| Compound | Symmetry | Case | Method | Remark | Result |
|---|---|---|---|---|---|
| 4H-SiC | P63mc | Al on Si's site next to a vacancy of C, in its lowest form at each charge | HSE06 hybrid DFT | not checked against measurements | hydrostatic strain-induced shift in formation energy for charge state q = 0 at ΔV/V = -1.5% 25 meV; hydrostatic strain-induced shift in formation energy for charge state q = 0 at ΔV/V = +1.5% -36 meV; strain-induced shift in formation energy under -2% in-plane biaxial strain on (001), charge state q = 0 -205 meV; strain-induced shift in formation energy under +2% in-plane biaxial strain on (001), charge state q = 0 43 meV; ΔE_form (-1% strain, uniaxial stress ∥ [100], q = 0, most stable orientation) -55 meV; ΔE_form (+1% strain, uniaxial stress ∥ [100], q = 0, most stable orientation) 5 meV |
| monoclinic ZrO₂ | No. 14 | complex of a Cl substitutional on O and a Ge substitutional on Zr, most stable configuration of each charge state | HSE06 hybrid DFT | not checked against measurements | change in defect formation energy at -1.5% volumetric strain under hydrostatic deformation, charge state -1, Fermi level at the VBM 200 meV; change in defect formation energy at +1.5% volumetric strain under hydrostatic deformation, charge state -1, Fermi level at the VBM -229 meV; change in defect formation energy at +2% biaxial strain in the (001) plane for charge state -1, with the Fermi level at the VBM -557 meV; strain-induced shift in formation energy for charge state q = -1 with E_F at the valence band maximum, uniaxial stress along [100], ε = -1% 55 meV; strain-induced shift in formation energy for charge state q = -1 with E_F at the valence band maximum, uniaxial stress along [100], ε = +1% -71 meV |